DFT results

According to DFT (PBEsol), Hf4Si3Ge [Pm] has a K_0 of 155 GPa.
At the DFT (PBEsol) level, BaAu2Si [Pmmn] shows a K_0 of 51 GPa.
At the hybrid DFT (HSE06) level, Zr2In [I4/mmm] shows a K_0 of 97 GPa.
According to DFT (PBEsol), LaZnSi3 [I-4m2] has a K_0 of 87 GPa.
According to hybrid DFT (HSE06), LaPdPb2Si [I4mm] has a K_0 of 74 GPa.
According to MACE-MPA-0 (machine-learned potential), Ni5AuAg2 [Fmm2] has a K_0 of 138 GPa.
At the DFT (PBEsol) level, Zr2V3Al [R-3m] shows a K_0 of 141 GPa.
According to PET-MAD-S 1.6 (machine-learned potential), AgBSe2 [Cc] has a K_0 of 33 GPa.
According to MACE-MPA-0 (machine-learned potential), Hf3C2N [P-3m1] has a K_0 of 273 GPa.
At the DFT (PBEsol) level, NiCu2Al [P4/mmm] shows a K_0 of 170 GPa.
According to DFT (PBEsol), Li2TlAsBr6 [R-3] has a K_0 of 16 GPa.
At the DFT (PBEsol) level, Cd4Hg2SSe5 [P3m1] shows a K_0 of 53 GPa.
According to PET-OMAD-S (machine-learned potential), Zr3TiV2C6 [P3m1] has a K_0 of 247 GPa.
According to DFT (PBEsol), ScCuIn [F-43m] has a K_0 of 84 GPa.
At the HISS+SOC level, RbHgScF6 [P312] shows a K_0 of 27 GPa.
At the PET-OMAD-S (machine-learned potential) level, Zn3PI3 [Pm] shows a K_0 of 29 GPa.